Computed values

Within HSE06 on r²SCAN geometries, an O atom (bonded to 3 Ga; 3.96 Å from the defect) at interstitial H (charge -1; as H on metal; nearest metals Ga at 1.5 Å, Ga at 3.2 Å and In at 4.0 Å) in low-density non-crystalline InGaZnO$_{4}$ (mass density 4.75 g/cm³) (remark: such values missed their lab check; a learned potential made the glass; usually not the lowest form at this charge) is found to have a C_Q(¹⁷O) of 5.27 MHz.